Computed values

According to harmonic transition-state theory on RPBE//rev-vdW-DF2, the reaction Zn(C2H5)(acac)* → Zn(acac)* + C2H5* on Ru(0001) (acac: acetylacetonate) has a base-10 logarithm of the forward reaction rate constant in s⁻¹ at 200 °C of 9.2, a base-10 logarithm of the forward reaction rate constant in s⁻¹ at 300 °C of 9.9, a base-10 logarithm of the forward reaction rate constant in s⁻¹ at 400 °C of 10.4, a common logarithm of the rate constant of the back reaction in s⁻¹ per site, at 300 °C and unit coverages of 10.8 and a reactive sticking coefficient at 300 °C (log10) of -10.1.
According to harmonic transition-state theory on rev-vdW-DF2, *MoO₂Cl₂ → *MoO₂Cl + *Cl on Mo(110) predosed with oxygen to 10.7 atoms nm⁻² (simulation cell of 1.12 nm² in the surface plane) (remark: this method missed its lab check on clean surfaces' barriers; the layer rearranges into a higher form than its reference, and a lower one may exist; an adsorbed state may be short-lived; it may split as it lands; the layer has a lower arrangement that the search missed; the barrier may be far too high, as the path may not begin at the reactant's lowest pose; no saddle was found on the path; may be too fast, as any rise to the separated fragments isn't counted) has a base-10 logarithm of the forward reaction rate constant in s⁻¹ at 200 °C of 3.8, a base-10 logarithm of the forward reaction rate constant in s⁻¹ at 300 °C of 5.4 and a base-10 logarithm of the forward reaction rate constant in s⁻¹ at 400 °C of 6.5.